## AlH₃(N(CH₃)₃) adsorbed on CoAl(110) terminated by both Al and Co, precovered with 3.3 PF₃ per square nanometre, supercell area of 0.91 nm²
r²SCAN+rVV10//rev-vdW-DF2 results
remark: the same calculation in rev-vdW-DF2 missed its lab check on clean surfaces; it may split as it lands; the slab's lower magnetic state isn't used
change in adsorbate binding energy from the clean surface (positive = weakened, negative = strengthened): 0.01 eV

## the gas-phase ligand exchange IrH3F3 + AlH3 → IrH4F2 + AlH2F
transition-state theory with Eckart tunneling on CCSD(T)//ωB97X-D3(BJ) results
remark: not checked against measurements; in ωB97M-V at 300 °C it's limited by collisions, so only an upper bound; a species has a lower, rearranged form; overstated, as the saddle lies below the reactants; the pair may be trapped as a complex; strong spin-orbit coupling is left out; a species is a high-lying quartet, not what would really form; its basis overbinds saddles with such heavy atoms, so the barrier is probably too low
log10 k_HPL at 100 °C (k in cm³/molecule/s): -9.4
log10 k_HPL at 200 °C (k in cm³/molecule/s): -9.3
log10 k_HPL at 300 °C (k in cm³/molecule/s): -9.3
log10 k_HPL at 400 °C (k in cm³/molecule/s): -9.2

## product complex of the gas-phase ligand exchange SiH3N(CH3)2 + In(CH3)3 → SiH2(CH3)(N(CH3)2) + InH(CH3)2, multiplicity = 1
PBE0-D3(BJ)//ωB97X-D3(BJ) results
remark: not checked against measurements
relative enthalpy at 298 K (vs. separated reactants): -92.3 kJ mol⁻¹

## baddeleyite (ZrO₂), Zn on the Zr site (Zn_Zr), defect charge of -2
HSE06 results
Zn–O stretching force constant for the 4th nearest O atom: 0.3 eV/Å²